Computed values

compound & space group & case & theory & remark & result \\
\hline
barium iridium trioxide & C2/c, no. 15 & Bi_Ba (10-fold site), 1 in 6 & HSE12s & - & near-Fermi-level density of states (DOS, window half-width ≈ 0.4 eV) 0.259 states/eV per atom \\
Bi2Sb3GaTe9 & Cm, no. 8 & two-dimensional (2D) nanosheet, 2 layers & PBEsol+D3 & doubtful & E_vac − E_CBM 4.58 eV \\
DyPd2Sn & Fm-3m & In substituting for Sn, 1 in 8 & DFT (PBEsol) & doubtful: the cells may be in different spin or electronic states, so their differences needn't come from the stated change & near-Fermi-level density of states (DOS, window half-width ≈ 0.4 eV) 1.638 states/eV per atom; spin polarization around the Fermi energy -69.85 %; total spin magnetic moment of the cell 38.52 Bohr magnetons \\
V3W5 & P4/mmm, no. 123 & neutral vanadium-on-W antisite (next to 5 V and 9 W), 32-atom cell, V-rich & r2SCAN meta-GGA & - & formation energy E_f -0.03 eV \\